Formula & System & Theory & Remark & ¹⁷O quadrupole coupling constant (C_Q) [MHz] \\
\hline
amorphous InGaZnO4 (a-InGaZnO4) & O atom (bonded to 2 In and 1 Ga at 1.81 to 2.29 Å), defect-free quenched configuration #3 & r2SCAN with semicore states & such values missed their lab check; a learned potential made the glass & 4.43 \\